According to r2SCAN, an In atom (bonded to 5 O; 2.57 Å from the defect) at interstitial H (charge +1; as a hydroxyl; nearest metals Zn at 2.4 Å, In at 2.6 Å, Zn at 2.6 Å, Zn at 2.8 Å and In at 2.9 Å) in low-density non-crystalline InGaZnO<sub>4</sub> (mass density 5.24 g/cm³) (remark: such values missed their lab check, which had only other elements; a learned potential made the glass) has a quadrupole coupling C_Q of ¹¹⁵In of 246 MHz and a field-gradient asymmetry η of 0.25.